amorphous Si3N4 with 4.3 NH2 and 4.3 NH per nm², benzaldehyde adsorbed, 1.16 nm² cell / rev-vdW-DF2//r²SCAN+rVV10 (remark: not checked against measurements; one patch of a glass that a learned potential made; the slab has a lower form) / energy of molecular adsorption, with negative values meaning bound: -0.73 eV
Ta2OsB2 (P4/mnc), r2SCAN structure / PBEsol / product of bulk resistivity and electron mean free path for current along a, with constant mean free path: 18.1 ×10⁻¹⁶ Ω m² / (ρ₀λ)_c, constant mean free path: 16.6 ×10⁻¹⁶ Ω m² / ratio λ/⟨σ⟩ of mean free path to direction-averaged conductivity (constant λ): 17.6 ×10⁻¹⁶ Ω m²
gaseous AlC4H12N in the saturated vapor over solid Al2(NEt2)2H4, molecular solid crystallizing in P21/c, primitive cell containing 2 formula units / r²SCAN+rVV10//rev-vdW-DF2 (remark: the same calculation in rev-vdW-DF2 missed its lab check on differences between like compounds; melting and decomposition are ignored; a very soft mode may overstate the entropy and pressure) / mole fraction at the temperature giving a vapor pressure of 1 Torr: 6.3e-12
Cu (Fm$\bar{3}$m), Cl_Cu + N_i defect complex, 108 atoms in the defect-free supercell / r2SCAN (remark: not checked against measurements; only an order of magnitude, with no vibrational entropy) / common logarithm of the equilibrium pair formation constant at 100 °C (pairs over the product of unbound solutes, each normalised per host atom, at infinite dilution): 5.4 / common logarithm of the equilibrium pair formation constant at 400 °C (pairs over the product of unbound solutes, each normalised per host atom, at infinite dilution): 3.4
gaseous Ni(NH2NH)Cp / PW6B95-D3(BJ)//ωB97X-D3(BJ) / ΔE$_{ST}$ (triplet minus singlet): 15.2 kJ mol⁻¹
OH-functionalized Si(100)-(2×1) with one OH/H pair on each dimer, identically oriented throughout the row, reaction O-H* + SiH2Cl2 → O-SiH2Cl* + HCl (first ligand exchange), 1.18 nm² supercell / transition-state theory on rev-vdW-DF2//r²SCAN+rVV10 (remark: r2SCAN+rVV10 missed its lab check on barriers) / log10 reaction rate (s⁻¹ per free site, from the gas, 1 Torr, 100 °C): -0.1 / log10 reaction rate (s⁻¹ per free site, from the gas, 1 Torr, 200 °C): 0.0 / log10 reaction rate (s⁻¹ per free site, from the gas, 1 Torr, 300 °C): 0.0 / log10 reaction rate (s⁻¹ per free site, from the gas, 1 Torr, 400 °C): 0.1 / base-10 logarithm of the forward reaction rate constant (s⁻¹) from the adsorbed complex at 100 °C: 5.9 / base-10 logarithm of the forward reaction rate constant (s⁻¹) from the adsorbed complex at 200 °C: 7.2
one N atom replacing one O atom in amorphous In-Ga oxide (In:Ga atomic ratio 1:1), on a threefold-coordinated O site with Ga (1.84, 1.84 Å) and In (2.18 Å) neighbors in the pristine host / DD-PBE0 (remark: a learned potential made the glass; not checked against measurements, and a related check on crystals missed; a single hole may be bound too weakly; one site in one model; includes a lasting rearrangement of the glass) / (0/+) charge transition level below the CBM: 0.78 eV / (0/+) charge transition level above the VBM: 2.96 eV
TaCl on N-terminated ε-TaN(10$\bar{1}$1) / RPBE//rev-vdW-DF2 (remark: the same calculation in rev-vdW-DF2 missed its lab check) / formation energy referenced to solid Ta and gas-phase HCl and H$_{2}$: -1.11 eV